HSE predicts that Ga4InRhY [P4/mmm] (remark: doubtful: differences from other cells or methods may come from unequal k-meshes, smearings or other settings) has a D(E) averaged from about 0.2 eV below to about 0.2 eV above E_F of 0.257 states/eV per atom.